{"formula": "low-density non-crystalline InGaZnO₄ (mass density 5.24 g/cm³)", "case": "O atom (bonded to 1 In, 1 Ga and 2 Zn; 2.42 Å from the defect) at an O vacancy holding one H (charge -1; as H on metal; the missing O was bonded to 2 Ga and 1 Zn; nearest metals Ga at 1.8 Å, Zn at 2.0 Å, Ga at 2.8 Å, Zn at 3.1 Å and Zn at 3.6 Å)", "xc": "r2SCAN", "remark": "not checked against measurements; a learned potential made the glass; it may ionize in a larger cell; metals trap two of the electrons, and in HSE06 such forms are almost never as stable as charge +1; without the cell's charged background, about 0.2 eV higher per unit of positive charge; with the core hole its sign may differ", "initial-state O 1s core-level binding energy shift relative to the O average in the defect-free film [eV]": 0.19, "defect-induced initial-state shift in the O 1s binding energy of the same atom [eV]": 0.08}